We ran LDA on GePb3 in I-42d, No. 122 and found that its lowest optical phonon at the zone centre (negative if imaginary) is 18.76 cm⁻¹.
We ran rVV10 on La2AlSbTe6 in Cm, No. 8 and found that its lowest optical phonon at the zone centre (negative if imaginary) is -52.37 cm⁻¹.